Computed values

orthorhombic PbBi2HfO6 in Pmm2; DFT-PBEsol; ΔHf -1.69 eV atom⁻¹
Pb3Cd3S2Se4 in P4mm, +1.6% biaxial strain in the (110) plane, other dimensions held; DFT-r2SCAN; ΔE vs. the undeformed cell 4.436 meV/atom; mean in-plane stress σ∥ (positive = tensile) 1.795 GPa
c-BAs; DFT-PBE; static k value 9.9
orthorhombic ordered Ge0.0625Si0.9375 in Amm2, biaxial ε∥ = +1.5%, (010) plane; Tersoff (force field); ΔE vs. the undeformed cell 5.336 meV/atom; mean in-plane stress σ∥ (positive = tensile) 2.799 GPa
In2S3 in R-3m, +1.5% biaxial strain in the (0001) plane; PET-OMat-S+D3(BJ) (machine-learned potential); lowest optical phonon frequency at Γ (imaginary shown as negative) -95.45 cm^-1
cubic RuMnCoSi in F-43m; DFT-PBE; volume 12.2 A^3/atom
rhombohedral In2CoNiBi2 in R3m, [0001] axis strained uniaxially by +2.25%; DFT-PBEsol; average transverse strain -0.866 %
tetragonal Fe5Co2PdNi2 in P4/mmm; DFT-PBE; unit-cell edge length a 2.975 Å; c-axis length 13.55 Å; mass density 8.594 g/cm3; mean nearest-neighbor separation 2.479 Å; min. Ni–1NN distance 2.462 Å; distance from Ni to its farthest first-shell neighbor 2.629 Å
orthorhombic Fe2Co in Fmmm; optB86b-vdW; volume 11.2 A^3/atom
tetragonal MgNbC2 in P4/mmm; DFT-PBEsol; volume 11.1 A^3/atom
orthorhombic Ba3ZrTi2O9 in Cmmm, [100] axis strained uniaxially by -3%; rigid-ion Morse (force field); volume 13.3 A^3/atom
monoclinic HfGeSi4N8 in Pm, biaxial ε∥ = -1.2%, (001) plane; DFT-PBE (remark: doubtful); orientationally averaged effective hole mass (harmonic average) 1.362 mₑ